First-principles data

crystal	symmetry	theory	remark	formation energy [eV/atom]
monoclinic Sn<sub>2</sub>Ge<sub>3</sub>Si<sub>3</sub>	Pm	MS2	doubtful: it includes the strain energy of another functional's geometry	0.13
cubic V<sub>3</sub>MoRu<sub>2</sub>B	Fd-3m	PBE	-	-0.07
monoclinic CuCrOS	Pm	PBEsol	-	-0.83
tetragonal Hf<sub>3</sub>TiO<sub>8</sub>	P-4m2	PBEsol	-	-3.43